tetragonal Sc5In2N7 (#139), (110) plane strained biaxially by -1%
functional: GGA-PBE
remark: doubtful: the gap is so narrow that the bands may be inverted
electron effective mass m*: 0.25 m_0

rhombohedral Cd3BiO8 (#166)
functional: MACE-MPA-0 (machine-learned potential)
stiffness matrix element C44: 17.66 GPa
Poisson's ratio νH in the Hill approximation: 0.261
longitudinal wave velocity of the polycrystalline aggregate: 2.970 km/s
polycrystalline transverse sound velocity: 1.688 km/s
θD from the mean sound velocity: 210.3 K

monoclinic TaNbCN (#6), (001) plane strained biaxially by +1%
functional: GGA-PBEsol
mean atomic volume: 11 A^3/atom

ScGe2SbTe5 (P3m1), +1.5% biaxial strain in the (0001) plane
functional: HSE03
computed VBM–CBM gap: 0.5 eV